First-principles data

## ordered AlAs0.5Sb0.5 in Pmm2, no. 25
LDA+SOC results
volume: 19.9 Å³/atom

## IrPt3Si4 in Pm
PET-OMat-S (machine-learned potential) results
shear modulus (Hill average): 77.88 GPa
Young's modulus (Hill average): 205.2 GPa

## B20 FeSi, biaxially strained by +1% in the (111) plane
GW (G0W0@PBE) results
remark: doubtful: the k-points may have missed a band edge, or a crossing of bands
calculated band gap: 0.17 eV
observed: unstrained FeSi (B20, P213): band gap 0.06 eV (approximate value)

## SiO2 in C2/c, -3% uniaxial strain along [001]
revPBE+D3(BJ) results
remark: doubtful
hole mass (harmonic mean over directions): 2.232 m_e

## ordered GaP0.25As0.5Sb0.25 in Pm, no. 6
PET-MAD-S 1.6 (machine-learned potential) results
lowest optical phonon at the zone centre (negative if imaginary): 53.46 cm⁻¹

## WVSe4 in P-6m2, -1.5% uniaxial strain along [1-100]
vdW-DF-cx results
net magnetic moment: 0.14 μB/atom

## Ni2PdIn3 in Cmmm, no. 65
BLYP results
density of states within about 0.2 eV of the Fermi level: 0.507 states/eV per atom

## ordered SnS0.5Se0.5, two-dimensional crystal, lattice fixed to that of Ge2SSe
HSE06 results
calculated smallest direct gap: 1.841 eV

## Hf3GeO8 in Amm2, no. 38
PBEsol results
remark: doubtful
hole mass (harmonic mean over directions): 1.578 m_e

## LaScGaN3 in P3m1, no. 156
PW91 results
remark: doubtful: it includes the strain energy of another functional's geometry
formation energy: -1.17 eV/atom

## W3TiSi5 in Cm, no. 8
rev-vdW-DF2 results
formation energy: -0.27 eV/atom

## Sn4S5Se3 in Cm
MACE-MPA-0+D3(BJ) (machine-learned potential) results
shear modulus (Hill average): 23.03 GPa
Young's modulus (Hill average): 57.06 GPa
Poisson's ratio (Hill average): 0.239

## Au3In2Ag in C2/m, no. 12
PBEsol results
calculated band gap: 0.00 eV

## ordered Zr0.2Ti0.8N in R-3m, no. 166, biaxially strained by +1.6% in the (10-10) plane
PET-OMat-S (machine-learned potential) results
energy relative to the unstrained cell: 7.678 meV/atom
mean in-plane stress, positive in tension: 7.517 GPa

## ordered Mo0.5W0.5S2 in P-3m1, no. 164
PBE+D3(BJ) results
formation energy: -0.98 eV/atom

## WTaAl10 in P312
RPBE results
remark: doubtful
density of states within about 0.4 eV of the Fermi level: 0.280 states/eV per atom

## CoNiB in Fmmm
revTPSS results
volume: 8.4 Å³/atom

## tetragonal scheelite BiVO4, +0.75% uniaxial strain parallel to [110]
PBEsol results
calculated smallest direct gap: 2.130 eV

## TiMo in Cmmm, no. 65
rSCAN results
volume: 15.8 Å³/atom

## NbWAl in P-6m2
r2SCAN results
remark: doubtful: the cell is unstable against strain in DFT
elastic constant C11: 348.3 GPa
elastic constant C12: 168.3 GPa
elastic constant C13: 45.62 GPa
elastic constant C33: 423.1 GPa
elastic constant C44: -55.38 GPa

## MgTc4O8 in R-3m, no. 166
PBEsol results
density of states within about 0.4 eV of the Fermi level: 0.335 states/eV per atom

## Ba2ZrTiO6 in Amm2
PET-OMAD-S (machine-learned potential) results
volume: 13.8 Å³/atom

## KYHf2O6 in Amm2, no. 38
PBEsol results
formation energy: -3.33 eV/atom

## NaAuZnO2 in I4mm, no. 107, at a pressure of 7.5 GPa
RPBE results
volume: 14.2 Å³/atom